Calculated properties

An H atom (neighbours Ga at 1.60 Å (which has 3 O), Zn at 1.90 Å (4 O); nearest O at 2.56 and 2.68 Å) at an O vacancy holding one H (charge +1; as H on metal; the missing O was bonded to 2 In, 1 Ga and 1 Zn; nearest metals Ga at 1.8 Å, Zn at 2.0 Å, In at 2.5 Å, In at 3.1 Å and In at 3.7 Å) in amorphous InGaZnO4 of low density (5.24 g/cm³) was studied in LAK on r²SCAN geometries (remark: such values missed their lab check, which had only other elements; a learned potential made the glass), where its ²H quadrupole coupling C_Q (eQV_zz/h) equals 0.085 MHz and its quadrupolar asymmetry equals 0.04.